DFT results

Compound; Symmetry; Functional; Result
Cl6 Ga1 Ti1 Tl2; P1̄; r²SCAN+U+rVV10; "number of electrons in occupied 6s states per Tl atom 2.0; centroid of the occupied Tl 6s PDOS (E_VBM = 0) -4.19 eV; number of electrons in occupied 6p states per Tl atom 0.7; number of electrons in occupied 4s states per Ga atom 1.9; centroid of the occupied Ga 4s PDOS (E_VBM = 0) -3.11 eV; number of electrons in occupied 4p states per Ga atom 0.9"
Al2 Cu4 La1; I4/mmm; r²SCAN; "number of electrons in occupied 5d states per La atom 2.7; mean energy of the filled lanthanum 5d states measured from the Fermi level -2.76 eV; number of electrons in occupied 4f states per La atom 0.2; mean energy of the filled lanthanum 4f states measured from the Fermi level -2.29 eV; number of electrons in occupied 3d states per Cu atom 9.7; mean energy of the filled copper 3d states measured from the Fermi level -3.37 eV"
Cs2Gd7SiCl18; R-3; r²SCAN+rVV10; "number of electrons in occupied 3p states per Si atom 3.2; centroid of the occupied Si 3p PDOS (E_VBM = 0) -2.14 eV; number of electrons in occupied 3p states per Cl atom 5.4; centroid of the occupied Cl 3p PDOS (E_VBM = 0) -5.32 eV"
Ba1 F4 O1 V1; Fdd2; r²SCAN+U; "number of electrons in occupied 5p states per Ba atom 5.9; centroid of the occupied Ba 5p PDOS (E_VBM = 0) -11.38 eV; number of electrons in occupied 3d states per V atom 2.9; centroid of the occupied V 3d PDOS (E_VBM = 0) -3.44 eV; number of electrons in occupied 2p states per O atom 4.7; centroid of the occupied O 2p PDOS (E_VBM = 0) -3.27 eV"
Ba5PdAg; P21/m; r²SCAN; "number of electrons in occupied 5p states per Ba atom 6.0; mean energy of the filled barium 5p states measured from the Fermi level -14.57 eV; number of electrons in occupied 4d states per Pd atom 9.7; mean energy of the filled palladium 4d states measured from the Fermi level -2.99 eV; number of electrons in occupied 4d states per Ag atom 9.9; mean energy of the filled silver 4d states measured from the Fermi level -4.79 eV"
Mg4Zn2In; R-3m; r²SCAN; "number of electrons in occupied 3d states per Zn atom 10; mean energy of the filled zinc 3d states measured from the Fermi level -7.65 eV; number of electrons in occupied 5s states per In atom 1.7; mean energy of the filled indium 5s states measured from the Fermi level -5.93 eV; number of electrons in occupied 5p states per In atom 3.7; mean energy of the filled indium 5p states measured from the Fermi level -3.03 eV"
Mn2 Np1 Si2; I4/mmm; r²SCAN; "number of electrons in occupied 6d states per Np atom 2.7; mean energy of the filled neptunium 6d states measured from the Fermi level -2.92 eV; number of electrons in occupied 5f states per Np atom 4.1; mean energy of the filled neptunium 5f states measured from the Fermi level -0.89 eV; number of electrons in occupied 3d states per Mn atom 5.7; mean energy of the filled manganese 3d states measured from the Fermi level -2.78 eV"
La2 O6 V1 Zn1; P2₁/c; r²SCAN+U; "number of electrons in occupied 3d states per V atom 2.9; centroid of the occupied V 3d PDOS (E_VBM = 0) -3.53 eV; number of electrons in occupied 2p states per O atom 4.9; centroid of the occupied O 2p PDOS (E_VBM = 0) -3.42 eV"